Simulation summary

We ran r²SCAN on wolframite-type InVO4 (P2/c) (+1.5% biaxial strain in the (001) plane) and found that its maximum first-shell bond length around indium is 2.347 Å and its lattice strain Δd/d_0 of the (001) planes is -1.245 %.
When In3Se2S2 (C2/m, monoclinic) (-4.5% (001) biaxial strain) is calculated with r²SCAN, the maximum first-shell bond length around indium is 2.833 Å and the lattice strain Δd/d_0 of the (001) planes is 3.695 %.